Computed values

Task: estimate the r2SCAN result for the Cu_Al–Ti_Al defect pair in cubic Al [Fm-3m] (2.91 Å pair in a 108-site cell, parent sites 2.82 Å apart, 4 host atoms common to both first shells).
Answer: closest Ti-Al contact 2.78 Å and distance of the titanium atom from its nominal lattice position 0.01 Å

Q: What does r2SCAN give for Ti on the Ni site at the Σ3 (112)[1-10] symmetric tilt grain boundary of CsCl-type NiAl (areal solute density 1.24 atoms/nm²)?
A: The smallest distance between an titanium atom and any aluminum atom is 2.52 Å, the smallest distance between an titanium atom and any nickel atom is 2.72 Å, the Bader charge of the Ti solute is 0.97 e and the expansion normal to the boundary relative to the clean boundary is 0.06 Å.

Task: estimate the r2SCAN result for L12 Al₃Sc Σ5 (210)[001] STGB containing Ti substituted for Al (areal solute density 0.89 atoms/nm²).
Answer: smallest distance between an titanium atom and any aluminum atom 2.74 Å, smallest distance between an titanium atom and any scandium atom 2.94 Å and expansion normal to the boundary relative to the clean boundary 0.00 Å

Task: estimate the r2SCAN result for Ti substituting for Cu at the (101)[010] symmetric tilt grain boundary in θ-CuAl₂ (areal solute density 1.08 atoms/nm²) (remark: a lower structure of the clean boundary exists).
Answer: smallest distance between an titanium atom and any aluminum atom 2.56 Å, smallest distance between an titanium atom and any copper atom 3.00 Å and expansion normal to the boundary relative to the clean boundary 0.15 Å